RPA@r2SCAN predicts that HfAuB4 (space group P6/mmm) has a ΔHf of -0.1 eV atom⁻¹.